First-principles data

Crystal; Space group; Case; Functional; Average volume per atom [Å^3/atom]
Bi2FeO6Ru; R3; -1.5% uniaxial deformation along [0001]; SevenNet-l3i5 (machine-learned potential); 12.7